First-principles data

* Ge3PO4F3 (P1, No. 1), neutral F self-interstitial, 33-atom supercell, referenced to the pure elements: r2SCAN meta-GGA formation energy -2.02 eV
* LaPbSbO6 (P312), neutral Cu interstitial, 27-atom cell, from the pure elements: HSE06 hybrid DFT (remark: doubtful: it includes the strain energy of another functional's geometry) formation energy 1.98 eV
* Ba3HfFe2O9 (P-3m1, No. 164), neutral Ba vacancy defect (site 2 of 2), 30-atom supercell, referenced to the pure elements: GGA-PBEsol formation energy 7.59 eV
* Ti4TaC4 (I4/m, No. 87), neutral Ta vacancy defect, 36-atom supercell, referenced to the pure elements: GGA-PBEsol formation energy 5.03 eV
* Pb5S2SeTe2 (C2/m, No. 12), neutral Te vacancy defect, 30-atom supercell, referenced to the pure elements: GGA-PBEsol (remark: doubtful) formation energy 1.57 eV
* Mg3YCu8 (P1, No. 1), neutral Mg on the Cu site (site 1 of 4), 36-atom supercell, referenced to the pure elements: HSE06 hybrid DFT (remark: doubtful: it includes the strain energy of another functional's geometry) formation energy 0.77 eV
* Cu2MnZrS4 (Fmm2), neutral Cu vacancy, 32-atom cell, from the pure elements: MACE-MPA-0 (machine-learned potential) formation energy 0.61 eV
* SrLa5In6 (Immm, No. 71), neutral In self-interstitial, 24-atom supercell, referenced to the pure elements: PET-OMat-S (machine-learned potential) formation energy 1.27 eV
* Mg2Pb5S7 (C2/m), neutral S-on-Pb antisite (site 2 of 3), 42-atom cell, from the pure elements: vdW-DF-cx (remark: doubtful: it includes the strain energy of another functional's geometry) formation energy 2.72 eV
* MnPd12Au3 (P4/mmm, No. 123), neutral Au vacancy defect (site 2 of 2), 32-atom supercell, referenced to the pure elements: r2SCAN+rVV10 (remark: doubtful: it includes the strain energy of another functional's geometry) formation energy 1.79 eV
* Pb2HgS2I2 (C2/m, No. 12), neutral Pb vacancy defect, 35-atom supercell, referenced to the pure elements: r2SCAN+rVV10 formation energy 3.89 eV
* Li2PtF6 (P4_2/mnm, No. 136), neutral H interstitial, 36-atom supercell, referenced to the pure elements: SevenNet-0 (machine-learned potential) formation energy -1.00 eV
* Cd4S3Se (Pm, No. 6), neutral Cd self-interstitial, 32-atom supercell, referenced to the pure elements: r2SCAN+D3(BJ) formation energy 2.27 eV
* InCu3O2 (Pccm, No. 49), neutral Cu on the In site, 24-atom supercell, referenced to the pure elements: vdW-DF (remark: doubtful: it includes the strain energy of another functional's geometry) formation energy -0.05 eV
* PbCdSeTe (P1, No. 1), neutral Te self-interstitial, 36-atom supercell, referenced to the pure elements: r2SCAN+rVV10 (remark: doubtful: it includes the strain energy of another functional's geometry) formation energy 0.42 eV
* Pd12InSb3 (P4/mmm, No. 123), neutral Pd on the Sb site (site 2 of 2), 32-atom supercell, referenced to the pure elements: MACE-MPA-0 (machine-learned potential) formation energy 0.94 eV